Calculated properties

Formula  Symmetry  Case  Functional  Remark  Result  expt.
CoIr2In3  P-3m1, No. 164  -  HSE  doubtful: it includes the strain energy of another functional's geometry  enthalpy of formation -0.21 eV/atom  -
CsAlSe2O8  P-3m1, No. 164  at 8 GPa  RS-DDH  -  theoretical VBM–CBM gap 7.12 eV  -
KOsOBr4  C2/m, No. 12  -0.8% uniaxial strain along [001]  r2SCAN+D3(BJ)  -  a 13.04 angstrom; length of lattice vector b 3.706 angstrom; unit-cell edge length c 7.629 angstrom; mass per unit volume 5.340 g/cm^3; mean nearest-neighbour distance 2.429 angstrom; shortest Br–neighbor distance in the first coordination shell 2.497 angstrom  -
CrV2S4  P-1, No. 2  -  r²SCAN  doubtful  maximum spin magnetic moment on a single atom 2.583 Bohr magnetons  -
fluorite-type SrCl2  Fm-3m  -  r²SCAN  doubtful: it includes the strain energy of another functional's geometry  ΔE (vs. P63/mmc phase) -165.2 meV/atom  -
Cs2KRhF6  Fm-3m, No. 225  -  SG4  -  atomic volume 18.7 Å³/atom  -
cubic perovskite BaMoO3  -  -  TM  -  enthalpy of formation -2.53 eV/atom  formation enthalpy -289 kcal/mol, or -2.506 eV/atom (298 K)
PbGeAs2  I-42d  at 2 GPa  PBE0  -  theoretical VBM–CBM gap 0.78 eV  -
C7H3F2N  P2_1/m, No. 11  at 4 GPa  HSE06+D3(BJ)  doubtful  hole effective mass mh* harmonically averaged over directions 2.121 m_0  -
In3AsSb2  Cm, No. 8  -  GGA-PBEsol  -  average distance from the In site to its first coordination shell 3.122 angstrom  -
Mo3Ru4Co  Cmm2  -  vdW-DF  -  atomic volume 14.7 Å³/atom  -
NbMo3Se2Te6  P3m1, No. 156  -  r2SCAN+rVV10  -  mass per unit volume 7.269 g/cm^3; mean nearest-neighbour distance 2.680 angstrom; a 3.524 angstrom; average Nb-site bond length (6 nearest neighbors) 2.692 angstrom  -
Sr2Pd3CuBi4  P-4m2, No. 115  -0.8% uniaxial strain along [100]  HISS  -  theoretical VBM–CBM gap 0.00 eV  -
SrY2S4  P2/m, No. 10  -  HSE  -  average distance from the S site to its first coordination shell 2.831 angstrom  -
KNaCdSnS4  I-4, No. 82  -  LDA  -  theoretical VBM–CBM gap 1.80 eV  -
Na2CdBr4  Cmmm  -1.5% uniaxial strain along [001]  HSE06+BSE  -  electron–hole binding energy of the lowest direct excitonic state 0.797 eV; power reflection coefficient at 589 nm 10.92 %; refractive index n (λ = 589 nm) 1.987  -